G₀W₀@r2SCAN + r2SCAN relaxation energies predicts that Ba_C in 3C-SiC (F4̄3m, cubic) (remark: an unsure finite-size correction; not converged with the cell's size; not checked against measurements) has a transition level (+3/+4) above Ev of 0.72 eV.
HSE06 predicts that Al on Zr's site in HfZrO4 (Pc) (polar orthorhombic phase, Hf and Zr in alternate (001) planes, charge +1, spin 1, about C1 symmetry, nucleus: Zr with 7 O at 2.00 to 2.51 Å, 2.51 Å from the atom with the most spin) (remark: a lower, rearranged state exists) has a ⁹¹Zr quadrupole coupling constant CQ of -40.0 MHz, an electric field gradient asymmetry parameter of 0.68, a site spin magnetisation (Voronoi-cell integration) of -0.007 electrons, a s-orbital spin population in the atom's PAW sphere of -0.001 electrons and a Nd↑ − Nd↓ in the atom's PAW sphere of -0.005 electrons.
PBEsol predicts that cleavage through a sheet of As on Co sites in the (0001) plane of Co (P63/mmc) (4.78 As per nm² or 1 per 4 primitive cells of the plane, neutral cell, cut between atomic planes 1.98 Å apart, with As on the relaxed surface after cleaving) has an As Bader charge of -0.27 e, a minimum As-Co distance of 2.465 Å, a height h_As above the highest host surface atom of 0.19 Å and a local magnetic moment on As of 0.06 μ_B.
B3LYP-D4/C-PCM gives the intermediate in the aqueous oxidation of the Si-Ge bond of Si(GeH3)2F-GeH3 (a cluster model of SiGe) by HO2⁻ (3 further explicit waters, etchant at 1 mol/L, multistep oxidation; at this point: adduct) a d(Si–Ge) for the bond to the leaving group of 2.403 Å, a silicon–oxygen distance in the new bond of 1.872 Å and a ∠(new ligand–central atom–leaving group) of 93 °.
r2SCAN+rVV10 predicts that a cubic ZrO₂ (111) slab model (space group P4̄3m, 5 cation layers, no substrate) (with 4 adsorbed H₂O per face in a 45 Å² surface unit cell) (remark: not checked against measurements; the film left that phase as it relaxed, and what it became depends on the search; some molecules are loosely bound and turn easily; sensitive to the arrangement of H) has a vertical distance from cation layer 1 to cation layer 2, counted from the face where the vacuum level is higher of 3.022 Å, a vertical distance from cation layer 2 to cation layer 3, counted from the face where the vacuum level is higher of 2.997 Å, a vertical distance from cation layer 3 to cation layer 4, counted from the face where the vacuum level is higher of 2.994 Å and a vertical distance from cation layer 4 to cation layer 5, counted from the face where the vacuum level is higher of 3.017 Å.
r2SCAN predicts that In-substituted SiGe (F-43m, 0.926% In occupancy on the Si site, 2.2×10²⁰ cm⁻³) (ordered alloy, neutral dopants in a periodic supercell, undoped r2SCAN lattice parameters, without SOC) (remark: the same calculation in HSE06 missed its lab check) has an optical effective mass m*_opt (undoped host, rigid bands, same hole concentration) of 0.288 m_0 and a bare plasma energy for the same number of holes in the rigid bands of the undoped host of 1.02 eV.
r2SCAN+rVV10 gives the reaction O-H* + SiH3(NSi2H6) → O-SiH2(NSi2H6)* + H2 (first ligand exchange) on non-crystalline SiO₂ with 4.1 surface OH per nm² (surface supercell of 1.45 nm²) (remark: one patch of a glass that a learned potential made) a Bader charge of the reacting Si atom at the transition state of 3.00 e.
RPBE//rev-vdW-DF2 gives CCHCHCHCCHC adsorbed on Ru(10-11) (remark: the same calculation in rev-vdW-DF2 missed its lab check) a ΔEf [CH₄(g)/H₂(g) reference] of 7.89 eV.
transition-state theory on r2SCAN+rVV10 gives the reaction Si3H8(g) → Si2H5* + SiH3* (dissociative adsorption) at the two atoms of one dimer (bare Ge and bare Ge) on otherwise H-covered Si(001)-2×1 (2.36 nm² cell) (remark: this method missed its lab check on barriers) a log10 of the rate constant in s⁻¹ from the adsorbed state at 800 °C of 9.4 and a log10 of the rate constant in s⁻¹ from the adsorbed state at 1000 °C of 9.7.
BEEF-vdW on rescaled rev-vdW-DF2 geometries gives P in place of one Si atom 3.1 Å below the Ni-terminated δ-Ni2Si(100) surface (axes b < a < c) (remark: the same calculation in rev-vdW-DF2 missed its lab check on pure metals; the clean slab may be magnetic) a P-on-Si defect formation energy E_f (chemical potentials: gas-phase PH₃ − 3/2 H₂ for P, elemental solid for Si) of 0.10 eV.
r2SCAN predicts that wurtzite Al0.67Sc0.33N with Hf on 18.8% of the cation sites and compensating vacancies on 6.25% of the cation sites (stress-free, one quasi-random Al20Sc16Hf9N48 cell) (remark: the same calculation in r2SCAN+rVV10 missed its lab check) has an in-plane optical dielectric constant (perpendicular to c) of 5.57 and an εzz^∞ (z ∥ c) of 6.11.
HSE06 on r2SCAN+rVV10 geometries predicts that wurtzite MgO with 4 Be for Mg in 16 formula units (lowest arrangement found, stress-free, space group Pmc21) (remark: not checked against measurements; the wurtzite cell's phonons weren't tested) has a computed band gap of 5.3 eV.
DD-RSH-CAM predicts that Sb_Te in alpha-TeO₂ (remark: this method missed its lab check) has a max. stable charge state q of 1 e and a minimum stable charge q_min of -1 e.
rev-vdW-DF2 on r2SCAN+rVV10 geometries predicts that the reaction Al-O + NH3 → Al-NH2 + H-O of one molecule with one Al-O bond in HfAl₂O₅ (amorphous) (at one 1.83 Å bond picked for a low transition state and for a low product, with the attacked Al bonded to 4 O, and the leaving O to 2 Al and 1 Hf at angles of 109° and 132° to the bond) (remark: barely checked against measurements; a learned potential made the glass; other bonds change too; probably about 0.2 eV too low, to judge by coupled cluster on molecules; the search is unsure in glasses with a metal; includes the molecule's move from another atom, where it may react more easily) has an activation energy Ea from the lowest-energy pre-reaction state at the bond of 1.09 eV.
PW6B95-D3(BJ)//ωB97X-D3(BJ) gives the gas-phase reaction RuCp2 + Si(OH)(NH2)3 → Ru(OSi(NH2)3)Cp + CpH (second reactant: a molecular model of a silanol on nitride; surface modeled: silicon nitride) (remark: not checked against measurements; the new group bends back onto the metal, which a surface may not allow) a reaction enthalpy ΔHr (298 K) of 204.7 kJ mol⁻¹.
PBEsol on HSE06 geometries gives interstitial H (charge -1; 3.0 Å into the Si from the interface; nearest its centre are H at 0.0 Å, Si at 1.7 Å and Si at 2.3 Å) in a stack of SiO₂ on (111) silicon (remark: atoms' shifts narrowly missed their lab check; one small model of the interface) an initial-state shift in the 1s binding energy of one oxygen atom caused by the defect centered 4.0 Å away of -0.47 eV, a defect-induced Si 2p BE shift without final-state effects (one atom 4.3 Å from the defect center, lower signed value of the 2 site types there) of -0.62 eV, an initial-state contribution to the defect-induced Si 2p binding-energy shift ΔEB of an individual atom 4.3 Å from the defect center (algebraically higher of 2 distinct shifts at that distance) of -0.31 eV and a defect-induced initial-state Si 2p binding-energy shift averaged over 3 atoms 4.4 Å from the defect center of -0.30 eV.
PBEsol gives the band of the antisymmetric Si-H stretch of SiH3 bonded to Si (2 modes per cell) at the reacting site after the step SiH4(g) → SiH3* + H* (at an adatom and the nearest rest atom (bare Si and bare Si)) on clean Si(111)-2×2 with adatoms (simulation cell of 1.5 nm²) (remark: not checked against measurements; the product may have lower forms) a per-cell infrared absorption intensity for light polarized normal to the surface of 0.2 km/mol.
HSE06 predicts that interstitial Cl diffusion in AlAs (path: the lowest for long-range travel, charge +1) (remark: not checked against measurements) has a lowest eigenvalue of the saddle-point elastic dipole tensor relative to the orientation-averaged ground state (positive for lattice expansion) of -0.5 eV, a second-largest eigenvalue of the migration dipole tensor P_sad − ⟨Pgs⟩, ground state averaged over its orientations, positive sign for dilation of 0.3 eV and a highest principal value of the activation elastic dipole tensor (saddle point minus orientation-averaged ground state, positive for expansion) of 5.0 eV.
harmonic transition-state theory on r2SCAN+rVV10//rev-vdW-DF2 predicts that the reaction SiHCl3* → SiHCl2* + Cl* on Cu(111) (remark: the same calculation in rev-vdW-DF2 missed its lab check on barriers) has a log10(kf/s⁻¹) at 200 °C of 5.8, a log10(kf/s⁻¹) at 300 °C of 7.0, a log10(kf/s⁻¹) at 400 °C of 7.9, a log10 of the reverse rate constant in s⁻¹ at 300 °C, per site at unit coverages of -1.4 and a log10 of the reactive sticking coefficient at 300 °C of -4.8.
PBE0-D3(BJ)//ωB97X-D3(BJ) gives the gas-phase dissociative ionization e⁻ + WHF3 → WF3 + H⁺ + 2 e⁻ (remark: not checked against measurements; a ground state's spin is unsure) a thermochemical threshold Eth(0 K) of 16.39 eV.
r2SCAN+rVV10 predicts that the etch step (*N)2(*NH)Si(NH2) + HCl(g) → (*N)2(*NH)SiCl + NH3(g) (HCl replacing NH2) on β-Si3N4(0001) with 6.0 NH2 and 6.0 NH per nm² (1.50 nm² cell) has an equilibrium length of the newly formed Si-Cl bond in the optimized product structure of 2.11 Å.
r2SCAN on r2SCAN+rVV10 geometries predicts that an O atom (bonded to 2 H, and to Rh of the surface) of intact adsorbed H2O on bare Rh(111) slab (coverage 1.01 × 10¹⁴ cm⁻²) has a ground-state QTAIM charge of O of -1.23 e, a net Bader charge of the core-ionized oxygen atom, core-hole charge included of -0.99 e and a Bader electrons gained by the adsorbate upon core-hole creation (overestimates the charge transfer) of 0.50.
RPBE on r2SCAN geometries predicts that Ru_C in Ti₂AlC (P6₃/mmc, hexagonal) (remark: not checked against measurements) has a solution energy of Ru relative to bulk Ru and diamond of 5.49 eV.
r2SCAN+rVV10 gives the reaction O-H* + MoO2Cl2 → O-MoO2Cl* + HCl (first ligand exchange) on non-crystalline InGaZnO₄ with 6.9 surface OH per nm² (surface supercell of 1.16 nm²) (remark: not checked against measurements; one patch of a glass that a learned potential made) an adsorption energy before reaction, E(adsorbed) − E(separated) of -1.85 eV, a reaction energy from separated reactants to separated products of -1.00 eV, a ΔE_rxn from the separated reactants to the adsorbed products, prior to desorption of -1.35 eV and an energy needed to release the adsorbed product into the gas phase of 0.34 eV.